Formula & Space group & Functional & Remark & Electron effective mass [m_e] \\
\hline
LiZn$_2$InO$_4$ & I-42m & DFT-HSE06 & - & 0.30 \\
MgCdHgTe3 & P3m1 & PBEsol+D3 & - & 0.05 \\
Rb$_2$AuAgTe$_2$ & C2/m & DFT-r2SCAN & - & 0.39 \\
Na2GeCl4 & Cmmm & DFT-r2SCAN & doubtful & 0.73 \\
HgWO$_4$ & I4$_1$/a & DFT (LDA) & - & 0.54 \\
KNbS$_3$ & Amm2 & DFT-r2SCAN & doubtful: it relaxed to a cell whose proportions differ from the given one's by over 8% & 0.76 \\
CaGa$_2$P$_2$O$_7$ & R32 & DFT-PBEsol & - & 1.07 \\
Cd$_2$MgSeTe$_2$ & Imm2 & DFT (LDA) & - & 0.09 \\
KInO$_2$ & P6$_3$/mmc & DFT-r2SCAN & - & 0.33 \\
MgCd$_4$Se$_5$ & R3m & DFT-PBEsol & - & 0.08 \\
Y$_2$ZnGeO$_6$ & R-3 & DFT-HSE06 & - & 0.46 \\
Ba$_3$Zn$_2$P$_4$ & C2/m & HISS & - & 0.34 \\
Sr3Bi2O4Te2 & R-3m & mTASK & - & 0.49 \\
ScAgSe$_2$ & P2/m & vdW-DF2 & - & 0.80 \\
TlSbTeO$_6$ & P312 & DFT-PBEsol & - & 0.36 \\
B$_4$PAsSb$_2$ & Pmm2 & DFT (LDA) & doubtful: the gap is so narrow that the bands may be inverted & 0.33 \\
MgAlSiN3 & P21 & DFT-PBEsol & - & 0.34 \\
Be3Zn2Se2Te3 & R3m & LDA+U & - & 0.18 \\
B$_5$P$_4$Sb & Imm2 & LMBJ & doubtful & 0.32 \\
NBrCl & P-1 & GLLB-SC & doubtful & 2.26 \\
AlGaTe$_5$ & I-4 & PBEsol+D3(BJ) & doubtful & 0.42 \\
Ba2GeO4 & Ama2 & mBEEF & - & 0.44 \\
AgZn$_2$GaS$_4$ & I-42m & DFT (LDA) & - & 0.15 \\
BeSiSb$_2$ & I-42d & DFT-r2SCAN & - & 0.30 \\